[GGA-PBEsol] (100)-oriented Fe2Pd8Ag surface in C2/m, no. 12, film thickness 6.6 Å: nearest-neighbor distance averaged over all atoms = 2.528 Å, slab thickness between the outermost nuclei = 5.361 Å, min. internuclear distance = 2.440 Å
[GGA-PBEsol] (110)-oriented Fe3Pt2Ni5 surface in P4/mmm, no. 123, film thickness 7.3 Å: nearest-neighbor distance averaged over all atoms = 2.433 Å, slab thickness between the outermost nuclei = 5.706 Å, min. internuclear distance = 2.392 Å
[r²SCAN] (001)-oriented Ta3Al2C surface in P4132, no. 213, film thickness 5.3 Å: nearest-neighbor distance averaged over all atoms = 2.277 Å, slab thickness between the outermost nuclei = 4.460 Å, min. internuclear distance = 2.006 Å
[r²SCAN] (11-20)-oriented ordered HfSb0.25As0.25P0.5 surface in P-6m2, no. 187, film thickness 9.3 Å: nearest-neighbor distance averaged over all atoms = 2.553 Å, slab thickness between the outermost nuclei = 8.341 Å, min. internuclear distance = 2.442 Å
[r²SCAN] (100)-oriented PtTe5 surface in P2/m, no. 10, film thickness 5.1 Å: nearest-neighbor distance averaged over all atoms = 2.786 Å, slab thickness between the outermost nuclei = 2.822 Å, min. internuclear distance = 2.713 Å
[HSE] (11-20)-oriented Na6AsBi surface in P-6m2, no. 187, film thickness 13.1 Å: nearest-neighbor distance averaged over all atoms = 2.984 Å, slab thickness between the outermost nuclei = 11.06 Å, min. internuclear distance = 2.848 Å
[GGA-PBEsol] Sc3HfCu2 in P4mm, (110) surface, 4.5 Å film: nearest-neighbor distance averaged over all atoms = 2.555 Å, slab thickness between the outermost nuclei = 2.158 Å, min. internuclear distance = 2.541 Å
[HSE] MgZn5Se4Te2 in P31m, (10-10) surface, 6.2 Å film: nearest-neighbor distance averaged over all atoms = 2.458 Å, slab thickness between the outermost nuclei = 4.610 Å, min. internuclear distance = 2.380 Å
[rVV10] Mo2VSe6 in Cm, no. 8, 2D sheet, 1L: nearest-neighbor distance averaged over all atoms = 2.539 Å, thickness excluding van der Waals radii = 3.438 Å, lattice constant a = 3.351 Å, lattice constant b = 17.46 Å
[GGA-PBEsol] Y6Al2C, (111) slab, approximately 11 Å thick, indexed in the ordered unit cell, with In on the outermost Al sites: nearest-neighbor distance averaged over all atoms = 2.586 Å, thickness excluding van der Waals radii = 8.418 Å, first-neighbor distance from a substitutional site to the film's host atoms = 3.293 Å
[r²SCAN] (100)-oriented ScSeS surface in P21, no. 4, film thickness 11.0 Å: nearest-neighbor distance averaged over all atoms = 2.462 Å, slab thickness between the outermost nuclei = 10.05 Å, min. internuclear distance = 2.379 Å
[HSE] Ba2NiN2 in I4/mmm, (001) surface, 12.6 Å film: nearest-neighbor distance averaged over all atoms = 2.177 Å, slab thickness between the outermost nuclei = 10.32 Å, min. internuclear distance = 1.738 Å
[r²SCAN] (001)-oriented cubic tantalum carbide surface, film thickness 6.7 Å: nearest-neighbor distance averaged over all atoms = 2.161 Å, slab thickness between the outermost nuclei = 4.644 Å, min. internuclear distance = 2.080 Å
[r²SCAN] (10-11)-oriented MgAg3Ga3 surface in R-3, no. 148, film thickness 12.2 Å: nearest-neighbor distance averaged over all atoms = 2.596 Å, slab thickness between the outermost nuclei = 11.04 Å, min. internuclear distance = 2.549 Å
[r2SCAN+rVV10] AuSb2S2 in P21/m, no. 11, 2D sheet, 1L: nearest-neighbor distance averaged over all atoms = 2.451 Å, thickness excluding van der Waals radii = 8.238 Å, lattice constant a = 3.830 Å, lattice constant b = 6.905 Å
[GGA-PBEsol] MgSeO4 (magnesium selenate) in I-4, no. 82, (100) facet, film thickness 5.4 Å: nearest-neighbor distance averaged over all atoms = 1.698 Å, slab thickness between the outermost nuclei = 4.484 Å, min. internuclear distance = 1.608 Å
[r²SCAN] (100)-oriented BaSr2CaSb2O surface in I4mm, no. 107, film thickness 7.4 Å: nearest-neighbor distance averaged over all atoms = 2.757 Å, slab thickness between the outermost nuclei = 5.512 Å, min. internuclear distance = 2.254 Å
[r²SCAN] SrPd2Sb in Pnma, (001) surface, 9.5 Å film: nearest-neighbor distance averaged over all atoms = 2.773 Å, slab thickness between the outermost nuclei = 8.486 Å, min. internuclear distance = 2.566 Å
[GGA-PBEsol] Ca2Pd2In3, (110) slab, approximately 8 Å thick, indexed in the ordered unit cell, with Sr on the outermost Ca sites: nearest-neighbor distance averaged over all atoms = 2.761 Å, thickness excluding van der Waals radii = 7.122 Å, first-neighbor distance from a substitutional site to the film's host atoms = 3.200 Å
[HSE] (100)-oriented ordered In0.6Al0.4P0.6As0.4 surface in Imm2, no. 44, film thickness 4.1 Å: nearest-neighbor distance averaged over all atoms = 2.411 Å, slab thickness between the outermost nuclei = 3.755 Å, min. internuclear distance = 2.275 Å
[GGA-PBEsol] (001)-oriented RhCo3Ni2Al6 surface in C2/m, no. 12, film thickness 6.1 Å: nearest-neighbor distance averaged over all atoms = 2.439 Å, slab thickness between the outermost nuclei = 4.262 Å, min. internuclear distance = 2.393 Å
[GGA-PBEsol] Ca2MgIn6, (10-10) slab, approximately 11 Å thick, indexed in the ordered unit cell, with Ga on the outermost In sites: nearest-neighbor distance averaged over all atoms = 2.955 Å, thickness excluding van der Waals radii = 9.094 Å, first-neighbor distance from a substitutional site to the film's host atoms = 2.725 Å
[r²SCAN] (100)-oriented FeIrB surface in Fdd2, no. 43, film thickness 8.4 Å: nearest-neighbor distance averaged over all atoms = 2.103 Å, slab thickness between the outermost nuclei = 7.268 Å, min. internuclear distance = 2.002 Å
[r²SCAN] V4Cr3 in Cm, (010) surface, 5.8 Å film: nearest-neighbor distance averaged over all atoms = 2.309 Å, slab thickness between the outermost nuclei = 4.424 Å, min. internuclear distance = 2.184 Å
[r2SCAN+D3(BJ)] ordered InTe0.5Se0.5 in P-3m1, no. 164, 2D sheet, 1L: nearest-neighbor distance averaged over all atoms = 2.742 Å, thickness excluding van der Waals radii = 5.434 Å, lattice constant a = 4.167 Å
[GGA-PBEsol] FeGa2Al6, (10-10) slab, approximately 12 Å thick, indexed in the ordered unit cell, with In on the outermost Al sites: nearest-neighbor distance averaged over all atoms = 2.537 Å, thickness excluding van der Waals radii = 11.37 Å, first-neighbor distance from a substitutional site to the film's host atoms = 2.874 Å
[r²SCAN] (100)-oriented HfTi2O surface in Cmmm, no. 65, film thickness 4.6 Å: nearest-neighbor distance averaged over all atoms = 2.136 Å, slab thickness between the outermost nuclei = 2.660 Å, min. internuclear distance = 2.070 Å
[r²SCAN] (010)-oriented Zr5C4N surface in Immm, no. 71, film thickness 4.6 Å: nearest-neighbor distance averaged over all atoms = 2.196 Å, slab thickness between the outermost nuclei = 2.275 Å, min. internuclear distance = 2.156 Å
[r²SCAN] (101)-oriented FeCo5 surface in P4/mmm, no. 123, film thickness 14.3 Å: nearest-neighbor distance averaged over all atoms = 2.411 Å, slab thickness between the outermost nuclei = 13.41 Å, min. internuclear distance = 2.262 Å
[r2SCAN+D3(BJ)] WSeTe in C2/m, no. 12, 2D sheet, 1L: nearest-neighbor distance averaged over all atoms = 2.615 Å, thickness excluding van der Waals radii = 3.738 Å, lattice constant a = 3.358 Å, lattice constant b = 6.221 Å
[r²SCAN] (010)-oriented ordered Ga0.75Al0.25As0.5Sb0.5 surface in Cm, no. 8, film thickness 6.3 Å: nearest-neighbor distance averaged over all atoms = 2.499 Å, slab thickness between the outermost nuclei = 4.897 Å, min. internuclear distance = 2.422 Å
[HSE] Al2Te3 (aluminum telluride) in Cc, no. 9, (010) facet, film thickness 19.0 Å: nearest-neighbor distance averaged over all atoms = 2.578 Å, slab thickness between the outermost nuclei = 17.52 Å, min. internuclear distance = 2.511 Å